Computed values

r²SCAN+rVV10 predicts that K2AuBr2Cl2 (space group Fmmm) has a distance to the convex hull of 43 meV atom⁻¹, a cohesive energy of the solid of 2.96 eV/atom, a theoretical density of 3.95 g/cm3 and a SOC-corrected formation energy of -1.350 eV/atom.